Calculated properties

crystal  symmetry  system  theory  remark  defect formation energy [eV]
Cd6S3Se2Te  No. 8  neutral V(Cd) (site 6 of 6), 36-atom cell, from the pure elements  r2SCAN+D3(BJ)-ATM  doubtful: it includes the strain energy of another functional's geometry  3.99
ordered AlP0.25Sb0.25As0.5  No. 82  neutral V(As) (site 1 of 2), 32-atom cell, from the pure elements  MS2  doubtful: it includes the strain energy of another functional's geometry  4.19
ordered In0.5Ga0.5Te  -  neutral In(Te) (next to 3 Ga) in a sheet, 36-atom cell, from the pure elements  DFT-PBEsol  -  2.04
SSe5Zn6  No. 1  neutral S(Zn) (site 3 of 6), 24-atom cell, from the pure elements  PET-OMat-S (machine-learned potential)  -  3.47
CHfNZr  No. 160  neutral V(C), 28-atom cell, from the pure elements  DFT-PBE  -  1.77
2H-carborundum  -  neutral V(C), 36-atom cell, C-rich  MACE-MPA-0 (machine-learned potential)  -  3.33
L12 Pd3Sc  No. 221  neutral Pd(Sc), 32-atom cell, Pd-rich  PET-OMat-S (machine-learned potential)  -  -0.11
AuGaSc2Te5  No. 156  neutral V(Te) (site 3 of 5), 36-atom cell, from the pure elements  DFT-PBE  doubtful: it includes the strain energy of another functional's geometry  1.42
Ga2NbSbO8  Cm  neutral Ga vacancy (site 2 of 2), 36-atom cell, from the pure elements  DFT-r2SCAN  doubtful: it includes the strain energy of another functional's geometry  9.76
zinc monoxide  -  neutral V(O), 36-atom cell, Zn-rich  DFT-PBE  -  0.86
MAX-phase CGaTi2  -  neutral V(Ga), 32-atom cell, from the pure elements  PET-OMAD-S (machine-learned potential)  -  2.58
AsGa6P5  No. 8  neutral V(Ga) (site 6 of 6), 36-atom cell, from the pure elements  PBE+D3(BJ)  doubtful: it includes the strain energy of another functional's geometry  3.02